Simulation summary

With TASK, we obtain for O vacancy near the amorphous HfO2/amorphous In3GaZn2O8 interface (site in the amorphous In3GaZn2O8 film, 1.7 Å off interface 1, bonds to 1 gallium, 2 indium and 1 zinc) (remark: one site in one model; a metastable level in HSE06; the glass itself may hold the carrier; a nearby site is lower; a lower state of another sort isn't counted; a lower structure may be missing; the same calculation in HSE06 missed its lab check) a +2/+1 trap level above the valence band edge of amorphous In3GaZn2O8 of 1.51 eV.
Calculations on missing O atom with N added, near the boundary of amorphous Al2O3 on amorphous In3GaZn2O8 (distance from interface 2 into the amorphous In3GaZn2O8: 0.6 Å) with DFT (r2SCAN) (remark: one site in one model; the glass itself may hold the carrier; includes a wider rearrangement of the stack; the same calculation in HSE06 missed its lab check) yield a +3/+1 trap level above the valence band edge of amorphous In3GaZn2O8 of 0.60 eV and a +3/0 trap level above the valence band edge of amorphous In3GaZn2O8 of 0.60 eV.